r²SCAN+rVV10 gives Nb3Te4 (P63/m) a bare intraband plasma frequency ħω_p of 1.62 eV, an unscreened plasma energy (minimum over polarisation directions) of 0.49 eV, a lowest-energy plasmon of 7.14 eV, a solar-weighted absorptance of an optically thick sample of 58 %, a light transmittance τv of a 10 nm layer of 31 % and a bandwidth of hyperbolic dispersion of 0.00 eV.

r²SCAN+U gives K2NiF4-type FeSr2O4 a bare intraband plasma frequency ħω_p of 2.44 eV, an unscreened plasma energy (minimum over polarisation directions) of 0.73 eV, a lowest-energy plasmon of 1.44 eV, an above-plasmon transparency window width of 0.93 eV, a solar-weighted absorptance of an optically thick sample of 72 % and a light transmittance τv of a 10 nm layer of 74 %.

r2SCAN gives Ca4PdCu3 (Pmm2) a bare intraband plasma frequency ħω_p of 4.14 eV, an unscreened plasma energy (minimum over polarisation directions) of 2.99 eV, a lowest-energy plasmon of 8.91 eV, a negative of the ratio of the real to the imaginary part of the permittivity at 633 nm of 0.70, a solar-weighted absorptance of an optically thick sample of 36 % and a light transmittance τv of a 10 nm layer of 41 %.

r2SCAN gives AlMnFe2 (P4mm) a bare intraband plasma frequency ħω_p of 4.92 eV, a lowest-energy plasmon of 16.68 eV, a solar-weighted absorptance of an optically thick sample of 40 %, a light transmittance τv of a 10 nm layer of 23 %, a bandwidth of hyperbolic dispersion of 0.00 eV and an average interband dielectric loss factor ε″ over the 800–2500 nm band of 35.

r2SCAN gives Ir2FeTi (P4/mmm) a bare intraband plasma frequency ħω_p of 4.12 eV, an unscreened plasma energy (minimum over polarisation directions) of 3.57 eV, a lowest-energy plasmon of 12.16 eV, a solar-weighted absorptance of an optically thick sample of 40 %, a light transmittance τv of a 10 nm layer of 12 % and a bandwidth of hyperbolic dispersion of 0.00 eV.

r2SCAN gives Ni3La2Si6 (Cmmm) a bare intraband plasma frequency ħω_p of 3.87 eV, an unscreened plasma energy (minimum over polarisation directions) of 2.00 eV, a lowest-energy plasmon of 15.91 eV, a solar-weighted absorptance of an optically thick sample of 47 %, a light transmittance τv of a 10 nm layer of 27 % and a bandwidth of hyperbolic dispersion of 0.00 eV.

r²SCAN+rVV10 predicts that Bi4Au3 (C2/m) has a bare intraband plasma frequency ħω_p of 6.60 eV, an unscreened plasma energy (minimum over polarisation directions) of 6.09 eV, a lowest-energy plasmon of 10.66 eV, a negative of the ratio of the real to the imaginary part of the permittivity at 633 nm of 1.0, a solar-weighted absorptance of an optically thick sample of 19 % and a light transmittance τv of a 10 nm layer of 16 %.

r2SCAN gives Au4AgCa (F-43m) a bare intraband plasma frequency ħω_p of 4.94 eV, a lowest-energy plasmon of 8.37 eV, a negative of the ratio of the real to the imaginary part of the permittivity at 633 nm of 0.72, a solar-weighted absorptance of an optically thick sample of 33 %, a light transmittance τv of a 10 nm layer of 33 % and an average interband dielectric loss factor ε″ over the 800–2500 nm band of 36.

r²SCAN+rVV10 predicts that BiSn3 (Immm) has a bare intraband plasma frequency ħω_p of 8.90 eV, an unscreened plasma energy (minimum over polarisation directions) of 8.71 eV, a lowest-energy plasmon of 13.67 eV, a negative of the ratio of the real to the imaginary part of the permittivity at 633 nm of 1.7, a solar-weighted absorptance of an optically thick sample of 13 % and a light transmittance τv of a 10 nm layer of 14 %.

r2SCAN predicts that Sn4Pd3MgBa2 (P-4m2) has a bare intraband plasma frequency ħω_p of 4.29 eV, an unscreened plasma energy (minimum over polarisation directions) of 3.18 eV, a lowest-energy plasmon of 11.45 eV, a negative of the ratio of the real to the imaginary part of the permittivity at 633 nm of 0.71, a solar-weighted absorptance of an optically thick sample of 40 % and a light transmittance τv of a 10 nm layer of 48 %.

r2SCAN predicts that VWRh2 (P4/mmm) has a bare intraband plasma frequency ħω_p of 7.20 eV, a lowest-energy plasmon of 10.15 eV, a solar-weighted absorptance of an optically thick sample of 35 %, a light transmittance τv of a 10 nm layer of 10 %, a bandwidth of hyperbolic dispersion of 0.00 eV and an average interband dielectric loss factor ε″ over the 800–2500 nm band of 21.

r2SCAN predicts that AlAg3La2 (Cm) has a bare intraband plasma frequency ħω_p of 2.83 eV, an unscreened plasma energy (minimum over polarisation directions) of 2.35 eV, a lowest-energy plasmon of 11.06 eV, a negative of the ratio of the real to the imaginary part of the permittivity at 633 nm of 0.50, a solar-weighted absorptance of an optically thick sample of 37 % and a light transmittance τv of a 10 nm layer of 34 %.